First-principles data

TaGe2 (tantalum digermanide) (P6422), keeping the TaSi2 lattice / optB88-vdW (remark: doubtful) / density of states within about 0.2 eV of the Fermi level 0.349 states/eV per atom